Simulation summary

Formula & Space group & Case & Theory & Result \\
\hline
beryllium tungstate (BeWO$_4$) & F$\bar{4}$3m, No. 216 & - & HSE03 & computed smallest direct gap 6.075 eV \\
HfRuPtSi2 & I-4m2 & - & PBE & energy of formation -0.78 eV/atom \\
beta-tin & - & -0.8% biaxial strain in the (001) plane & revPBE & density of states within about 0.2 eV of the Fermi level 0.448 states/eV per atom; mean Fermi velocity 13.20 10⁵ m/s \\
tantalum titanium niobium nitride TaTiNbN$_3$ & I4mm, No. 107 & - & PW91 & density of states within about 0.2 eV of the Fermi level 0.449 states/eV per atom \\